formula	symmetry	theory	density [g/cm³]	cohesive energy [eV/atom]
Sr23Hf4OsO32	Cmmm	DFT (r2SCAN)	5.52	5.78